Crystal; Space group; Functional; Mean distance from Sc to its 5 nearest neighbours [Å]; Mean distance from Zr to its 5 nearest neighbours [Å]
Pb8 Sc5 Zr3; Cm; r2SCAN; 2.987; 3.001